DFT results

orthorhombic InSbTe (No. 62) / r²SCAN+rVV10 / net magnetic moment 0.0 μB/atom
monoclinic Ag₂HgSiTe₂Se₂ (No. 5) / r²SCAN+rVV10 / net magnetic moment 0.0 μB/atom
tetragonal SrRhAl₄Si₂ (No. 123) / r2SCAN / net magnetic moment 0.0 μB/atom
triclinic La₁₁Au₁₂SiBi₁₆ (No. 1) / HSEsol / net magnetic moment 0.0 μB/atom
rhombohedral LuMg₂SbO₆ (No. 146) / r2SCAN / net magnetic moment 0.0 μB/atom
tetragonal Ti₄SnO₁₀ (No. 113) / r2SCAN / net magnetic moment 0.0 μB/atom
RbNdO2 (R-3m) / r2SCAN (remark: 4f moments left out) / net magnetic moment 0.0 μB/atom
ThAg2Cd (Fm-3m) / revTPSS / net magnetic moment 0.0 μB/atom
tetragonal Sr₄Zr₃TiO₁₂ (No. 107) / r²SCAN+rVV10 / net magnetic moment 0.0 μB/atom
Al15TiW8O48 (P312) / r2SCAN / net magnetic moment 0.0 μB/atom
orthorhombic MoB₄ (No. 71) / r²SCAN+rVV10 / net magnetic moment 0.0 μB/atom
trigonal Ge₂Te₃ (No. 147) / r2SCAN / net magnetic moment 0.0 μB/atom
orthorhombic Gd₁₁ScAl₂₀O₄₈ (No. 22) / r2SCAN (remark: the magnetic order is undecided) / net magnetic moment 0.1 μB/atom
orthorhombic BaZn₂(BO₃)₂ (No. 19) / HSE06 / net magnetic moment 0.0 μB/atom
orthorhombic Na₂CuP (No. 63) / r²SCAN+rVV10 / net magnetic moment 0.0 μB/atom
orthorhombic BaZn₂As₂ / r²SCAN+rVV10 / net magnetic moment 0.0 μB/atom
rhombohedral SnV₁₆Si₇O₅₆ (No. 148) / r2SCAN / net magnetic moment 0.0 μB/atom
tetragonal ZnIn₂SiN₄ (No. 121) / r2SCAN / net magnetic moment 0.0 μB/atom
α-quartz GeO2 (P3121) / r²SCAN+rVV10 / net magnetic moment 0.0 μB/atom
rhombohedral Bi₇AlGe₆O₂₄ (No. 146) / r²SCANh / net magnetic moment 0.0 μB/atom
LiInSe2 (Pna21) / HSE06 / net magnetic moment 0.0 μB/atom
orthorhombic NdNiGe₃ (No. 65) / r2SCAN (remark: 4f moments left out) / net magnetic moment 0.0 μB/atom
orthorhombic Cr₃C₂ (No. 63) / PBEsol / net magnetic moment 0.0 μB/atom
trigonal In₂Al₄O₉ (No. 165) / r2SCAN / net magnetic moment 0.0 μB/atom
tetragonal LiNi₄Al₃ (No. 123) / r2SCAN / net magnetic moment 0.0 μB/atom
tetragonal CuHgSe₂ (No. 122) / HSE06+D3 / net magnetic moment 0.0 μB/atom
monoclinic Bi₅Se₅S₂ (No. 12) / r2SCAN / net magnetic moment 0.0 μB/atom
thenardite-type Cd₂SiO₄ / r2SCAN / net magnetic moment 0.0 μB/atom
Pt5HgP (P4/mmm) / r2SCAN / net magnetic moment 0.0 μB/atom
hexagonal K₆ZnS₄ (No. 186) / r²SCAN+rVV10 / net magnetic moment 0.0 μB/atom
triclinic Mn₂₃SnF₄₈ (No. 1) / r²SCAN+U / net magnetic moment 0.1 μB/atom
tetragonal Ti₃Re₂Ga (No. 123) / r2SCAN / net magnetic moment 0.0 μB/atom